thermal Ru ALD (precursor: Ru(cymene)(chd), reactant: O3, substrate: Ru(10-11)) (doses: 10 Pa for 2 s then 100 Pa for 10 s, with 5 s purges, chd: 1,3-cyclohexadiene, cymene: p-cymene) was studied in a mean-field microkinetic model on RPBE//rev-vdW-DF2 (worse than guessing on published processes) (remark: this model missed its lab check; the model has no sink for the precursor's carbon, so any that stays limits growth; saturation is unsure, as dense layers rebuild the surface; etching; that may be false, as this functional puts deposition too far uphill), where its net Ru growth per cycle (300 °C) equals -0.25 atoms/nm².